formula; symmetry; system; method; remark; formation energy [eV per atom]; experiment
ordered Ta0.5Nb1.5O5; #6; -; r²SCAN; -; -2.84; -
ordered ZrBr3.5Cl0.5; #1; -; DFT-LDA; -; -1.86; -
HfSnGeSiO8; C2; -; DFT-LDA; doubtful: it includes the strain energy of another functional's geometry; -2.49; -
Ni2Cu2Al3; #12; -; MACE-MPA-0 (machine-learned potential); -; -0.35; -
TiBiSc2O6; #146; -; SevenNet-l3i5 (machine-learned potential); -; -2.73; -
Mn2Co3Ni3; P-4m2; -; r²SCAN; doubtful: it includes the strain energy of another functional's geometry; -0.08; -
AgMg2GaSe2S2; #31; -; WC; doubtful: it includes the strain energy of another functional's geometry; -0.90; -
InAlO3; #161; -; PBE+D3; -; -2.26; -
TiCuAl3; P3m1; -; MACE-MPA-0 (machine-learned potential); -; -0.14; -
Mo4S3Te2Se3; #6; -; DFT-LDA; doubtful: it includes the strain energy of another functional's geometry; -0.72; -
Zn2Cd2SSeTe2; #25; -; MACE-MPA-0 (machine-learned potential); -; -0.55; -
In2GaTe4; #156; -; MACE-MPA-0 (machine-learned potential); doubtful: it includes the strain energy of another functional's geometry; -0.30; -
PbGe2Si3C3Sn3; Cm; -; MS2; doubtful: it includes the strain energy of another functional's geometry; 0.56; -
InAlPSb; #156; -; GGA-PBEsol; -; -0.19; -
WCrSi4; #12; -; rev-vdW-DF2; doubtful: it includes the strain energy of another functional's geometry; -0.30; -
ZrPtSn; F-43m; -; SevenNet-l3i5+D3(BJ) (machine-learned potential); -; -1.02; -
MnP2GeSe6; C2; sheet, 1 layer; DFT-LDA; doubtful: it includes the strain energy of another functional's geometry; -0.07; -
Fe3CoNi2; #12; -; SevenNet-0 (machine-learned potential); -; -0.05; -
TaNbO5; #31; -; MACE-MPA-0 (machine-learned potential); -; -2.88; -
GeBi2SeTe3; #160; 2D sheet, 1-layer slab; PET-OMat-S (machine-learned potential); doubtful: it includes the strain energy of another functional's geometry; 0.03; -
AgGaAsBr; #9; -; GGA-PBEsol; -; -0.22; -
KMnFeAs2; #67; -; GGA-PBEsol; -; -0.30; -
Li2TaNbO6; C2; -; GGA-PBE; doubtful: it includes the strain energy of another functional's geometry; -2.62; -
NbTe4; #124; -; GGA-PBE; -; -0.32; -
Lu2Pt2BiSb; #160; -; PET-OMAD-S (machine-learned potential); -; -1.06; -
ordered Nb0.25Ta0.75O2; #10; -; GGA-PBEsol; doubtful: it includes the strain energy of another functional's geometry; -2.75; -
InGaSeTe; #160; -; MACE-MPA-0+D3(BJ) (machine-learned potential); -; -0.39; -
Sb2SSeI2; #11; -; r²SCAN+rVV10; doubtful: it includes the strain energy of another functional's geometry; -0.52; -
ordered Hg0.5Zn0.5S; #3; -; GGA-PBEsol; -; -0.36; -
In3PAsSb; Cm; -; GGA-PBEsol; -; -0.15; -
kieserite-type MgH2SeO5; -; -; GGA-PBE; -; -1.32; MgH2SeO5 (phase not stated): formation enthalpy -1294.4 kJ/mol (298 K)
MgGeSi2O6; #146; -; rev-vdW-DF2; -; -2.47; -